Simulation summary

crystal	symmetry	system	functional	remark	b-axis lattice thermal conductivity κ_lat at 300 K with mass substitution on one element (machine-learned interatomic potential, phonon BTE) [W/mK]	phonon thermal conductivity in the c direction at 300 K from the Boltzmann transport equation using a machine-learned interatomic potential, with one element's mass altered [W/mK]	orientationally averaged lattice thermal conductivity κ_lat with boundary scattering in 20 nm grains and one element's mass modified (ML potential, BTE, T = 300 K) [W/mK]
Mn₂AlHfSiN₅	P2₁	temperature: 300, grain: 20, mass of: Hf, mass: 40.0	Boltzmann equation in PET-OMat, on a structure that the potential relaxed and DFT didn't, with Hf's mass set to 40	without scattering by spins	13.95	12.52	3.34